Computed values

Q: What does SevenNet-0 (machine-learned potential) give for Hf2Cu2SnSiAsP in I212121?
A: The ΔEf is -0.48 eV atom⁻¹.

Q: What does HSE06 give for Ga2HgTe2Se2 in P1, no. 1?
A: The volume is 29.6 Å³/atom.

Q: What does PET-OMAD-S (machine-learned potential) give for Sn3Ge2 in R3m?
A: The GH is 21.47 GPa, the E_VRH is 55.73 GPa, the single-crystal elastic constant C11 is 77.93 GPa, the single-crystal elastic constant C12 is 30.50 GPa, the single-crystal elastic constant C13 is 27.50 GPa and the single-crystal elastic constant C33 is 86.06 GPa.

Q: What does r2SCAN give for the point defect Se_O (site 3 of 5) in weberite-type TaGd3O7 in C2221, no. 20 (1 of 28 replaced)?
A: The energy of substitution is 5.21 eV.

Task: estimate the r2SCAN+rVV10 result for the point defect Va_Mg^{×} in Cu5Mg in P6/mmm, no. 191 (36-atom supercell).
Answer: DOS near EF (about ±0.4 eV) 0.315 states/eV per atom

Q: What does r2SCAN give for Pd3MoHf4 in P4/mmm, no. 123?
A: The a is 3.301 Å, the lattice parameter c is 13.30 Å, the crystallographic density Dx is 12.93 g/cm³, the average distance from each atom to its closest neighbor is 2.849 Å and the minimum distance between any two atoms is 2.822 Å.

Task: estimate the PET-OMAD-S (machine-learned potential) result for the (100) In4SbTe3 surface in I4/mmm, no. 139 (15.3 Å thin film).
Answer: specific surface energy 0.23 J/m2

Q: What does HSE06 give for the (100) surface of FeIr2Pt in I-4m2 (5.7 Å film) (remark: doubtful)?
A: The WF is 5.12 eV.

Q: What does r2SCAN+D3(BJ)-ATM give for TiSn2Pt2Se10 in C2/m (remark: doubtful: it includes the strain energy of another functional's geometry)?
A: The ΔEf is -0.60 eV atom⁻¹.

Task: estimate the r2SCAN+D3(BJ)-ATM+SOC result for TiSc4Sb5 in I4/mmm, no. 139 (remark: doubtful: it includes the strain energy of another functional's geometry).
Answer: ΔEf -0.99 eV atom⁻¹

Q: What does HSE06 give for the (110) surface of NbW2Mo4 in Fmmm (5.1 Å film)?
A: The WF is 4.13 eV.

Task: estimate the TM result for the (010) Hf2N2Se surface in Immm, no. 71 (12.3 Å thin film).
Answer: ionization potential (IP) 5.30 eV

Task: estimate the HSE06 result for the point defect Mg_Au in BiAuCa in Cmc21, no. 36 (1 of 8 replaced).
Answer: DOS near EF (about ±0.4 eV) 0.225 states/eV per atom

Task: estimate the r2SCAN result for Na2AgPbCl6 in R3.
Answer: DOS near EF (about ±0.4 eV) 0.265 states/eV per atom

Q: What does optB88-vdW give for the (010) Ba2Se3 surface in P-1, no. 2 (14.7 Å thin film)?
A: The conduction band minimum below the vacuum level is 2.26 eV.

Q: What does r2SCAN give for the point defect Va_O^{×} (site 1 of 6) in GaZn3ScO6 in R3m, no. 160 (relative to the pure elements, supercell of 33 atoms)?
A: The E_f is 4.51 eV.

Q: What does r2SCAN give for the point defect Nb_Zn in wurtzite ZnS (1 of 18 replaced)?
A: The a is 3.833 Å, the lattice parameter c is 6.241 Å, the average distance from the dopant site to its 4 nearest neighbors is 2.469 Å and the relative change in mean atomic volume is 1.376 %.

Task: estimate the HISS result for the point defect Hf_i^{×} in HfMnF6 in Fm-3m, no. 225 (32-atom supercell).
Answer: theoretical ε(lowest unoccupied) − ε(highest occupied) 1.936 eV, total magnetic moment per cell 24 μ_B and largest on-site spin moment 4.457 μ_B

Q: What does TASK give for the point defect P_O (site 1 of 3) in Ruddlesden–Popper Ti2Sr3O7 in I4/mmm, no. 139 (1 of 28 replaced)?
A: The total magnetic moment per cell is 1 μ_B and the largest on-site spin moment is 0.377 μ_B.

Task: estimate the v2-sregTM result for MoZr3Si2 in Pmc21, no. 26.
Answer: DOS near EF (about ±0.4 eV) 0.711 states/eV per atom

Q: What does HSE06 give for CaNbIr2Al in I-4m2?
A: The DOS near EF (about ±0.2 eV) is 0.581 states/eV per atom.

Q: What does HSE06 give for Ta3Pd in Pm-3n?
A: The DOS near EF (about ±0.4 eV) is 0.789 states/eV per atom.

Task: estimate the v2-sregTM result for the (100) Rh2HfY2 surface in P4/mbm, no. 127 (6.9 Å thin film).
Answer: DOS near EF (about ±0.2 eV) 1.108 states/eV per atom

Task: estimate the r2SCAN result for the point defect Mg_Ag in Ag2La5Sb in I4/mcm, no. 140 (1 of 8 replaced).
Answer: a 8.643 Å, lattice parameter c 13.41 Å, average distance from the dopant site to its 9 nearest neighbors 3.328 Å and relative change in mean atomic volume 0.457 %

Q: What does MACE-MPA-0 (machine-learned potential) give for the point defect Ge_Sb in BeNaSb in P63/mmc, no. 194 (1 of 8 replaced)?
A: The energy of substitution is 0.82 eV.

Q: What does HSE06 give for the point defect Cu_In^{×} in InCu4Gd in F-43m, no. 216 (24-atom supercell) (remark: doubtful)?
A: The largest on-site spin moment is 6.910 μ_B.

Q: What does r2SCAN give for the point defect Si_Ti^{×} in PdTi2Si2 in P4/mbm, no. 127 (relative to the pure elements, supercell of 30 atoms)?
A: The E_f is 3.39 eV.

Q: What does EAM (force field) give for the (010) AgMo3 surface in Cmmm, no. 65 (6.5 Å thin film)?
A: The specific surface energy is 1.74 J/m2.

Q: What does LDA give for a 2D form of Nb2NiS6 in C2/m, no. 12 (2 ML)?
A: The cleavage energy is 0.35 J/m2.

Q: What does SevenNet-l3i5 (machine-learned potential) give for Al2ZnSc3 in P4/mmm, no. 123 (remark: doubtful: it relaxed to a cell whose proportions differ from the given one's by over 8%)?
A: The volume is 19.0 Å³/atom.

Task: estimate the r2SCAN result for Al5GaP5As in P1.
Answer: ΔEf -0.69 eV atom⁻¹

Task: estimate the r2SCAN result for GaSc4C2Sb in P-6m2, no. 187.
Answer: a 3.366 Å, lattice parameter c 14.36 Å, crystallographic density Dx 4.659 g/cm³, average distance from each atom to its closest neighbor 2.480 Å and minimum distance between any two atoms 2.264 Å